Computed values

crystal	symmetry	system	theory	remark	result
L12 HfPt3	Pm-3m	(001)-plane biaxial strain: -2.25%	r2SCAN meta-GGA	-	density of states within about 0.2 eV of the Fermi level 0.061 states/eV per atom; energy relative to the unstrained cell 21.54 meV/atom; mean in-plane stress, positive in tension -9.914 GPa
Cs2KAuF6	Fm-3m	in the Cs2KCuF6 lattice	SCAN	doubtful: a missing or small moment may come from starting with too little spin, or none	density of states within about 0.2 eV of the Fermi level 1.006 states/eV per atom
Ba2TiNbO6	Fm-3m	at 6 GPa	DFT-LDA	-	density of states within about 0.2 eV of the Fermi level 0.204 states/eV per atom
Lu3TlC	Pm-3m	-	GGA-PBEsol	-	density of states within about 0.2 eV of the Fermi level 0.116 states/eV per atom; shear modulus (Hill average) 78.80 GPa; Young's modulus (Hill average) 184.5 GPa; elastic constant C11 211.7 GPa; elastic constant C12 34.17 GPa; elastic constant C44 72.79 GPa